r2SCAN+rVV10 predicts that the band of the bend of H bonded to Ge and Si (mixed with the bend of GeH bonded to two Si; the lower in wavenumber of 2 such; one mode per cell) at the reacting site after the step H* + H* → H2(g) (with both atoms from the first of two neighbouring top atoms that aren't dimerised (SiH-H and GeH-H); each site atom also has an outer H) on H-passivated Si(001)-2×1 (2.4 nm² cell) (remark: the product may have lower forms) has a harmonic wavenumber of 601 1/cm and a harmonic band position after H → D exchange of 429 1/cm.
r2SCAN+rVV10 gives the band of the antisymmetric Si-Cl stretch of Cl bonded to Si (3 modes per cell) at the reacting site after the step O-H* + Si2Cl6 → O-Si(SiCl3)Cl2* + HCl (SiCl3 = trichlorosilyl) on amorphous SiO2 slab bearing 4.1 OH per square nanometer of surface (1.5 nm² cell) (remark: such values missed their lab check in r2SCAN+rVV10; one small patch, and a learned potential made the glass; the product may have lower forms) a harmonic freq. (intensity-weighted avg.) of 595 1/cm and a harmonic band position after H → D exchange of 594 1/cm.
r2SCAN+rVV10 predicts that the band of the antisymmetric Si-N stretch of N bonded to Hf and two Si (3 modes per cell) at the reacting site after the step HfCl4 → HfCl3* + Cl* on bare (0001) surface of β-Si3N4 (1.5 nm² cell) (remark: such values missed their lab check in r2SCAN+rVV10; the product may have lower forms) has a harmonic freq. (intensity-weighted avg.) of 969 1/cm.
r2SCAN gives Si on Hf's site next to Si on Hf's site in monoclinic HfO2 (space group P21/c) (charge -2, C1 symmetry, local vibrational mode: the 2nd highest of 2, mainly a stretch of O-Si) (remark: its lab check passed, but had no case like this; may lie within the host's longitudinal optical band) a harmonic wavenumber of 859 1/cm, a harmonic vibrational wavenumber with ³⁰Si substituted for ²⁸Si at both Si atoms of the defect of 850 1/cm and a ¹⁸O-labelled mode wavenumber in the harmonic approximation (label replacing one ¹⁶O at 1.66 Å from the Si of the defect) of 846 1/cm.